First-principles data

- Mn2CaNP in Cmcm: DFT-LDA density of states within about 0.4 eV of the Fermi level 0.645 states/eV per atom, spin polarisation near the Fermi level -18.84 %, largest spin moment on one atom 1.168 μB
- half-Heusler TiCoAs in F-43m: optB88-vdW volume 14.8 Å³/atom
- ZnI2 (zinc(II) iodide) in P-3m1, lattice fixed to that of ZnAt2: HSE06+D3 lowest optical phonon at the zone centre (negative if imaginary) 42.99 cm⁻¹
- CrV7 in I4/mmm, biaxially strained by +3% in the (001) plane, cell otherwise fixed: DFT (PBEsol) density of states within about 0.2 eV of the Fermi level 1.675 states/eV per atom, energy relative to the unstrained cell 31.18 meV/atom, mean in-plane stress, positive in tension 12.08 GPa